Calculated properties

PBEsol predicts that interstitial B at the coincidence interface of tetragonal MoSi2(110) with O-terminated α-quartz SiO2(0001) (solute coverage 1 atom per 1.59 nm², 9:7 coincidence cell, 19° rotation, SiO2 strained 4.4% and 4%) (remark: not checked against measurements; an idealized interface, with no sites tried inside the SiO2; the partner has distorted) has an E_seg at the most stable site, relative to a bulk MoSi2 interstitial site (negative = bound) of -2.04 eV.